Simulation summary

crystal, space group, case, theory, remark, result
GaN, -, "Li_Ga, charge 0, Cs but nearly C3v symmetry, local vibrational mode: the 4th highest of 5, in a phonon gap", r²SCAN, -, "share of the mode's kinetic energy (on the defect's Li) 0.38; share of the mode's kinetic energy (on an N 1.95 Å from the defect's Li) 0.17; share of the mode's kinetic energy (on an N 2.10 Å from the defect's Li) 0.09; share of the mode's kinetic energy (on a nearby Ga, the higher in share of 2 such) 0.08; share of the mode's kinetic energy (on a nearby Ga, the lower in share of 2 such) 0.07; share of the mode's kinetic energy (on an N 2.16 Å from the defect's Li) 0.03"
monoclinic HfO2, -, "H_i-Zr_Hf pair, charge +1, C1 symmetry, local vibrational mode: the highest of 2, mainly a stretch of O-H", r²SCAN, -, share of the mode's kinetic energy (on the defect's H) 0.94; share of the mode's kinetic energy (on an O 0.98 Å from the defect's H) 0.06
4H-SiC, P63mc, "B on Si's site next to C on Si's site, 4H polytype, charge +1, C1 symmetry, local vibrational mode: the 2nd highest of 5 found about its light atoms, mostly of atoms other than the defect's C and B, in a phonon gap", r²SCAN, the structure may be metastable in r2SCAN; the structure changed as it relaxed; further local modes may be missing, share of the mode's kinetic energy (on a C 1.64 Å from the defect's C) 0.28; share of the mode's kinetic energy (on a C 1.62 Å from the defect's C) 0.20; share of the mode's kinetic energy (on a C 1.50 Å from the defect's C) 0.05; share of the mode's kinetic energy (on the defect's C) 0.03; share of the mode's kinetic energy (on a C 1.85 Å from the defect's C) 0.03; share of the mode's kinetic energy (on a C 1.64 Å from the defect's B) 0.02
low quartz (SiO2), -, "Mg_Si-C_O pair, charge 0, C1 symmetry, local vibrational mode: the only one, mainly a stretch of O-C", r²SCAN, the ground state's spin is unsure; may lie within the host's longitudinal optical band, share of the mode's kinetic energy (on the defect's C) 0.58; share of the mode's kinetic energy (on an O 1.37 Å from the defect's C) 0.31; share of the mode's kinetic energy (on a Si 1.85 Å from the defect's C) 0.03; angle of the motion from the c axis (for the defect's C) 80 degrees
beta-Si3N4, P63/m, "O_N-C_Si pair, charge +1, Cs symmetry, local vibrational mode: the 3rd highest of 3, in a phonon gap", r²SCAN, may lie within the host's longitudinal optical band, "share of the mode's kinetic energy (on the defect's C) 0.15; share of the mode's kinetic energy (on a Si 1.65 Å from the defect's O) 0.11; share of the mode's kinetic energy (on a Si 1.64 Å from the defect's O) 0.11; share of the mode's kinetic energy (on the defect's O) 0.10; share of the mode's kinetic energy (on an N 1.41 Å from the defect's C, the higher in share of 2 such) 0.06; share of the mode's kinetic energy (on an N 1.41 Å from the defect's C, the lower in share of 2 such) 0.06"
Si, -, "N_i-As_Si pair, charge 0, Cs symmetry, local vibrational mode: the highest of 3", r²SCAN, -, share of the mode's kinetic energy (on the defect's N) 0.80; share of the mode's kinetic energy (on a Si 1.71 Å from the defect's N) 0.09; share of the mode's kinetic energy (on a Si 1.73 Å from the defect's N) 0.09; share of the mode's kinetic energy (on a Si 1.80 Å from the defect's N) 0.02; angle of the motion from a ⟨111⟩ direction (for the defect's N) 4 degrees